According to TASK on r²SCAN geometries, SiGe (F-43m) at a substitutional Al doping level of 3.7×10²⁰ cm⁻³ (Ge-site dopant fraction x = 1.56%) (long-range-ordered alloy, regularly spaced neutral dopants, constrained to the pristine r2SCAN cell, no SO coupling) (remark: not checked against measurements) has a Fermi level depth below the valence band maximum (undoped host, rigid-band approximation, same hole concentration) of 0.213 eV and a Fermi-level DOS of the undoped crystal in the rigid-band approximation (RBA) at the same hole density p of 2.7e+21 per eV per cm³.

At the r2SCAN meta-GGA level, Ge (Fd-3m) doped with 0.463 at.% substitutional In (2.0×10²⁰ cm⁻³) (periodically repeated neutral dopants, lattice constants fixed at the undoped r2SCAN values, no SOC, L-point conduction band edge) (remark: not checked against measurements) shows a depth of the Fermi level below the VBM (pristine host, same hole density, compensating jellium) of 0.153 eV.

At the HSE06 on r²SCAN geometries level, Si3Ge (P-4m2) with a substitutional Al concentration of 3.8×10²⁰/cm³ (3.12% of Ge lattice sites) (long-range-ordered alloy, regularly spaced neutral dopants, constrained to the pristine r2SCAN cell, no SO coupling) (remark: not checked against measurements) shows a depth of the Fermi level below the VBM (pristine host, same hole density, compensating jellium) of 0.186 eV.

At the HSE06 on r²SCAN geometries level, GaAs (F-43m) with Mg on 6.25% of the Ga sites (1.4×10²¹ cm⁻³) (periodic array of neutral dopants, at the undoped r2SCAN lattice, no spin-orbit coupling) (remark: not checked against measurements) shows an EV − EF of 0.324 eV and an energy difference between the conduction band edge and the Fermi level (Ec − EF) of 1.691 eV.

According to HSE06 on r²SCAN geometries, InP (F-43m) at a substitutional Si doping level of 6.1×10²⁰ cm⁻³ (P-site dopant fraction x = 3.12%) (neutral dopant repeated periodically, cell clamped at the dopant-free r2SCAN+rVV10 lattice, SO coupling ignored) (remark: not checked against measurements) has an EV − EF of 0.163 eV and an energy difference between the conduction band edge and the Fermi level (Ec − EF) of 1.472 eV.

According to TASK on r²SCAN geometries, SiGe (F-43m) with B on 6.25% of the Ge sites (1.5×10²¹ cm⁻³) (ordered alloy, periodic array of neutral dopants, at the undoped r2SCAN lattice, no spin-orbit coupling) (remark: not checked against measurements) has a depth of the Fermi level below the VBM (pristine host, same hole density, compensating jellium) of 0.499 eV.

According to r2SCAN meta-GGA, InP (F-43m) at a substitutional Si doping level of 7.3×10²⁰ cm⁻³ (P-site dopant fraction x = 3.7%) (neutral dopant repeated periodically, cell clamped at the dopant-free r2SCAN+rVV10 lattice, SO coupling ignored) (remark: not checked against measurements) has a Fermi level depth below the valence band maximum (undoped host, rigid-band approximation, same hole concentration) of 0.196 eV and a Fermi-level DOS of the undoped crystal in the rigid-band approximation (RBA) at the same hole density p of 5.7e+21 per eV per cm³.

At the HSE06 on r²SCAN geometries level, heavily carbon-doped InAs (F-43m, 1.1×10²¹ dopant atoms/cm³ on 6.25% of the arsenic sites) (neutral dopant repeated periodically, cell clamped at the dopant-free r2SCAN+rVV10 lattice, SO coupling ignored) (remark: not checked against measurements) shows a Fermi level depth below the valence band maximum (undoped host, rigid-band approximation, same hole concentration) of 0.295 eV and a Fermi-level DOS of the undoped crystal in the rigid-band approximation (RBA) at the same hole density p of 6e+21 per eV per cm³.

At the LAK on r²SCAN geometries level, InP (F-43m) with Si on 1.56% of the P sites (3.1×10²⁰ cm⁻³) (periodic array of neutral dopants, at the undoped r2SCAN+rVV10 lattice, no spin-orbit coupling) (remark: not checked against measurements) shows a Fermi level depth below the valence band maximum (undoped host, rigid-band approximation, same hole concentration) of 0.106 eV and a Fermi-level DOS of the undoped crystal in the rigid-band approximation (RBA) at the same hole density p of 4.4e+21 per eV per cm³.

At the HSE06 on r²SCAN geometries level, Si (Fd-3m) doped with 1.56 at.% substitutional B (7.7×10²⁰ cm⁻³) (periodic charge-neutral doping, pristine r2SCAN lattice constants, SOC not included) (remark: not checked against measurements) shows a Fermi level depth below the valence band maximum (undoped host, rigid-band approximation, same hole concentration) of 0.254 eV and a Fermi-level DOS of the undoped crystal in the rigid-band approximation (RBA) at the same hole density p of 4.7e+21 per eV per cm³.

At the r2SCAN meta-GGA level, B-substituted 4H-SiC (P63mc, 2.08% of C atoms replaced, dopant density 1.0×10²¹ cm⁻³) (neutral dopant in a periodic supercell, quasi-cubic site with 4 Si neighbors, undoped r2SCAN lattice parameters, 3m site symmetry, without SOC) (remark: not checked against measurements; another form is close in energy, and other methods may prefer it) shows a Fermi level depth below the valence band maximum (undoped host, rigid-band approximation, same hole concentration) of 0.163 eV and a Fermi-level DOS of the undoped crystal in the rigid-band approximation (RBA) at the same hole density p of 9.3e+21 per eV per cm³.

At the TASK on r²SCAN geometries level, Si3Ge (P-4m2) with Al on 1.56% of the Ge sites (1.9×10²⁰ cm⁻³) (ordered alloy, periodic array of neutral dopants, at the undoped r2SCAN lattice, no spin-orbit coupling) (remark: not checked against measurements) shows an EV − EF of 0.129 eV and an energy difference between the conduction band edge and the Fermi level (Ec − EF) of 0.862 eV.

According to LAK on r²SCAN geometries, Ga-doped Ge (Fd-3m, 3.12 at.% substitutional Ga, 1.4×10²¹ cm⁻³) (periodically repeated neutral dopants, lattice constants fixed at the undoped r2SCAN values, no SOC, L-point conduction band edge) (remark: not checked against measurements) has a depth of the Fermi level below the VBM (pristine host, same hole density, compensating jellium) of 0.484 eV.

According to TASK on r²SCAN geometries, Si (Fd-3m) with Ga on 1.85% of the Si sites (9.2×10²⁰ cm⁻³) (periodic array of neutral dopants, at the undoped r2SCAN lattice, no spin-orbit coupling) (remark: not checked against measurements) has a Fermi level depth below the valence band maximum (undoped host, rigid-band approximation, same hole concentration) of 0.323 eV and a Fermi-level DOS of the undoped crystal in the rigid-band approximation (RBA) at the same hole density p of 4.5e+21 per eV per cm³.

According to TASK on r²SCAN geometries, Si3Ge (P-4m2) with a substitutional Ga concentration of 3.8×10²⁰/cm³ (1.04% of Si lattice sites) (ordered alloy, periodic array of neutral dopants, site beside 2 Si and 2 Ge, at the undoped r2SCAN lattice, site symmetry mm2, no spin-orbit coupling) (remark: not checked against measurements; another form is close in energy, and other methods may prefer it) has a Fermi level depth below the valence band maximum (undoped host, rigid-band approximation, same hole concentration) of 0.209 eV and a Fermi-level DOS of the undoped crystal in the rigid-band approximation (RBA) at the same hole density p of 3e+21 per eV per cm³.

At the r2SCAN meta-GGA level, heavily silicon-doped GaAs (F-43m, 1.4×10²¹ dopant atoms/cm³ on 6.25% of the arsenic sites) (periodic charge-neutral doping, pristine r2SCAN lattice constants, SOC not included) (remark: not checked against measurements) shows a Fermi level depth below the valence band maximum (undoped host, rigid-band approximation, same hole concentration) of 0.348 eV and a Fermi-level DOS of the undoped crystal in the rigid-band approximation (RBA) at the same hole density p of 6.4e+21 per eV per cm³.

At the r²SCAN on r²SCAN+rVV10 geometries level, 2H-MoSe2 (P63/mmc) with a substitutional Ta_Mo density of 6.7×10²⁰ cm⁻³ (4.17% of the Mo sublattice) (ordered uncharged dopants in a bulk layered crystal, r2SCAN+rVV10-optimized lattice of the undoped material, spin-orbit effects ignored) (remark: not checked against measurements; the sampled k-points may miss some valleys) shows a depth of the Fermi level below the VBM (pristine host, same hole density, compensating jellium) of 0.285 eV.

According to LAK on r²SCAN geometries, SiGe (F-43m) at a substitutional In doping level of 3.7×10²⁰ cm⁻³ (Si-site dopant fraction x = 1.56%) (long-range-ordered alloy, regularly spaced neutral dopants, constrained to the pristine r2SCAN cell, no SO coupling) (remark: not checked against measurements) has a Fermi level depth below the valence band maximum (undoped host, rigid-band approximation, same hole concentration) of 0.187 eV and a Fermi-level DOS of the undoped crystal in the rigid-band approximation (RBA) at the same hole density p of 3.1e+21 per eV per cm³.

According to TASK on r²SCAN geometries, SiGe (F-43m) with In on 6.25% of the Si sites (1.5×10²¹ cm⁻³) (ordered alloy, periodic array of neutral dopants, at the undoped r2SCAN lattice, no spin-orbit coupling) (remark: not checked against measurements) has a Fermi level depth below the valence band maximum (undoped host, rigid-band approximation, same hole concentration) of 0.501 eV and a Fermi-level DOS of the undoped crystal in the rigid-band approximation (RBA) at the same hole density p of 5e+21 per eV per cm³.

At the TASK on r²SCAN geometries level, Ge (Fd-3m) doped with 0.781 at.% substitutional Al (3.4×10²⁰ cm⁻³) (periodically repeated neutral dopants, lattice constants fixed at the undoped r2SCAN values, no SOC, L-point conduction band edge) (remark: not checked against measurements) shows an EV − EF of 0.231 eV and an energy difference between the conduction band edge and the Fermi level (Ec − EF) of 1.002 eV.

According to HSE06 on r²SCAN geometries, GaN (space group P63mc) doped with 1.2×10²¹ cm⁻³ Mg (2.78% of the Ga sublattice) (periodic charge-neutral doping, pristine r2SCAN lattice constants, SOC not included) (remark: not checked against measurements) has a Fermi level depth below the valence band maximum (undoped host, rigid-band approximation, same hole concentration) of 0.166 eV and a Fermi-level DOS of the undoped crystal in the rigid-band approximation (RBA) at the same hole density p of 1.1e+22 per eV per cm³.

At the LAK on r²SCAN geometries level, InP (F-43m) at a substitutional C doping level of 6.1×10²⁰ cm⁻³ (P-site dopant fraction x = 3.12%) (neutral dopant repeated periodically, cell clamped at the dopant-free r2SCAN+rVV10 lattice, SO coupling ignored) (remark: not checked against measurements) shows an EV − EF of 0.159 eV and an energy difference between the conduction band edge and the Fermi level (Ec − EF) of 1.632 eV.

According to HSE06 on r²SCAN geometries, GaAs (F-43m) at a substitutional Cd doping level of 6.9×10²⁰ cm⁻³ (Ga-site dopant fraction x = 3.12%) (periodic charge-neutral doping, pristine r2SCAN lattice constants, SOC not included) (remark: not checked against measurements) has an EV − EF of 0.217 eV and an energy difference between the conduction band edge and the Fermi level (Ec − EF) of 1.450 eV.

At the HSE06 on r²SCAN+rVV10 geometries level, Ta-substituted 2H-WSe2 (P63/mmc, 12.5% of the W sublattice, 2.0×10²¹ dopants/cm³) (ordered uncharged dopants in a bulk layered crystal, r2SCAN+rVV10-optimized lattice of the undoped material, spin-orbit effects ignored) (remark: not checked against measurements; the sampled k-points may miss some valleys) shows a depth of the Fermi level below the VBM (pristine host, same hole density, compensating jellium) of 0.478 eV.

According to TASK on r²SCAN+rVV10 geometries, Ta-substituted 2H-MoTe2 (P63/mmc, 12.5% of the Mo sublattice, 1.6×10²¹ dopants/cm³) (ordered uncharged dopants in a bulk layered crystal, r2SCAN+rVV10-optimized lattice of the undoped material, spin-orbit effects ignored) (remark: not checked against measurements) has a Fermi level depth below the valence band maximum (undoped host, rigid-band approximation, same hole concentration) of 0.224 eV and a Fermi-level DOS of the undoped crystal in the rigid-band approximation (RBA) at the same hole density p of 1.6e+22 per eV per cm³.

According to LAK on r²SCAN geometries, GaN:Mg (P6₃mc) with [Mg] = 9.2×10²⁰ cm⁻³ (2.08% of Ga sites) (periodic charge-neutral doping, pristine r2SCAN lattice constants, SOC not included) (remark: not checked against measurements) has a depth of the Fermi level below the VBM (pristine host, same hole density, compensating jellium) of 0.133 eV.

According to r2SCAN meta-GGA, Si3Ge (P-4m2) with a substitutional B concentration of 2.5×10²⁰/cm³ (2.08% of Ge lattice sites) (long-range-ordered alloy, regularly spaced neutral dopants, constrained to the pristine r2SCAN cell, no SO coupling) (remark: not checked against measurements) has a Fermi level depth below the valence band maximum (undoped host, rigid-band approximation, same hole concentration) of 0.147 eV and a Fermi-level DOS of the undoped crystal in the rigid-band approximation (RBA) at the same hole density p of 2.9e+21 per eV per cm³.

According to TASK on r²SCAN+rVV10 geometries, 2H-WSe2 (P63/mmc) with a substitutional Ta_W density of 3.2×10²⁰ cm⁻³ (2% of the W sublattice) (ordered uncharged dopants in a bulk layered crystal, r2SCAN+rVV10-optimized lattice of the undoped material, spin-orbit effects ignored) (remark: not checked against measurements; the sampled k-points may miss some valleys) has a depth of the Fermi level below the VBM (pristine host, same hole density, compensating jellium) of 0.210 eV.

At the LAK on r²SCAN geometries level, SiGe (F-43m) at a substitutional Al doping level of 8.7×10²⁰ cm⁻³ (Si-site dopant fraction x = 3.7%) (long-range-ordered alloy, regularly spaced neutral dopants, constrained to the pristine r2SCAN cell, no SO coupling) (remark: not checked against measurements) shows a Fermi level depth below the valence band maximum (undoped host, rigid-band approximation, same hole concentration) of 0.321 eV and a Fermi-level DOS of the undoped crystal in the rigid-band approximation (RBA) at the same hole density p of 4.4e+21 per eV per cm³.

At the HSE06 on r²SCAN geometries level, SiGe (F-43m) at a substitutional Ga doping level of 7.3×10²⁰ cm⁻³ (Si-site dopant fraction x = 3.12%) (long-range-ordered alloy, regularly spaced neutral dopants, constrained to the pristine r2SCAN cell, no SO coupling) (remark: not checked against measurements) shows a Fermi level depth below the valence band maximum (undoped host, rigid-band approximation, same hole concentration) of 0.291 eV and a Fermi-level DOS of the undoped crystal in the rigid-band approximation (RBA) at the same hole density p of 4e+21 per eV per cm³.

According to r2SCAN meta-GGA, Ge (Fd-3m) doped with 1.85 at.% substitutional In (8.1×10²⁰ cm⁻³) (periodically repeated neutral dopants, lattice constants fixed at the undoped r2SCAN values, no SOC, L-point conduction band edge) (remark: not checked against measurements) has a depth of the Fermi level below the VBM (pristine host, same hole density, compensating jellium) of 0.363 eV.

At the r²SCAN on r²SCAN+rVV10 geometries level, 2H-MoS2 (P63/mmc) with P on 1% of the S sites (3.7×10²⁰ cm⁻³) (bulk layered crystal, periodic array of neutral dopants, at the undoped r2SCAN+rVV10 lattice, no spin-orbit coupling) (remark: not checked against measurements) shows an EV − EF of 0.217 eV and an energy difference between the conduction band edge and the Fermi level (Ec − EF) of 1.210 eV.